Calculated properties

GGA-PBEsol run on α-cristobalite SiO₂(101) slab bearing 4.9 single silanols (≡Si-OH) per square nanometer of surface, band of the bend of OH bonded to Si (mixed with the motion of the slab's own bonds; the higher in wavenumber of 2 such; one mode per cell) at the reacting site before the step O-H* + Si(nPr)Cl3 → O-Si(nPr)Cl2* + HCl, simulation cell of 1.6 nm² (remark: not checked against measurements; rough, from few k-points) finished: infrared intensity (per cell, summed over both in-plane directions) = 100 km/mol
GGA-PBEsol run on (2×1) Si(001) with H termination everywhere else, band of the antisymmetric deformation of SiH3 bonded to Si (2 modes per cell) at the reacting site after the step Si2H6(g) → Si2H5* + H* (at the two atoms of one dimer (bare Si and bare Si)), simulation cell of 2.4 nm² (remark: not checked against measurements; the product may have lower forms) finished: infrared intensity (per cell, field normal to the surface) = 33 km/mol